Computed values

crystal & symmetry & case & theory & result \\
\hline
CaCu$_2$Pd$_2$Zn$_2$ & Imm2, no. 44 & - & N12 & density of states within about 0.4 eV of the Fermi energy 0.287 states/eV per atom; mixing energy relative to CaCu$_4$Zn$_2$ and CaPd$_4$Zn$_2$ in the I4/mmm structure -52.56 meV atom⁻¹ \\
PtCoO$_2$ delafossite & - & Ni$_\text{Co}$ defect, dopant: Ni, 14.3% & HSE06 & density of states within about 0.4 eV of the Fermi energy 0.094 states/eV per atom; spin polarization around the Fermi energy 3.18 %; total spin magnetic moment of the cell 2.02 μ_B; largest single-site spin moment (m$_{max}$) 1.684 μ_B \\